Computed values

formula, space group, case, theory, remark, ¹⁸⁹Os anisotropic hyperfine parameter b (A∥ = a + 2b) [MHz]
β-Si3N4, P63/m, "Os on Si's site, charge -1, spin 1/2, about Cs symmetry, nucleus: Os with 5 N at 1.89 to 2.46 Å, part of the defect and with the most spin", DD-PBE0 on HSE06 geometries, "transition-metal guests' couplings missed their lab check; the orbital term is left out, and may be large; the isotropic part lacks core polarization", 81.1
wurtzite aluminium nitride, P6₃mc, "Os_Al center, charge -1, spin 1, about C3v symmetry, nucleus: Os with 4 N at 2.11 to 2.17 Å, part of the defect and with the most spin", r²SCAN on HSE06 geometries, "transition-metal guests' couplings missed their lab check; the orbital term is left out, and may be large; the isotropic part lacks core polarization; in a test radical the isotropic part was over 25% off the all-electron value", -73.0
monoclinic zirconium oxide, -, "Os_Zr center, charge 0, spin 1, about C1 symmetry, nucleus: Os with 6 O at 1.92 to 2.15 Å, part of the defect and with the most spin", r²SCAN on HSE06 geometries, "transition-metal guests' couplings missed their lab check; the orbital term is left out, and may be large; the isotropic part lacks core polarization; in a test radical the isotropic part was over 25% off the all-electron value", 41.1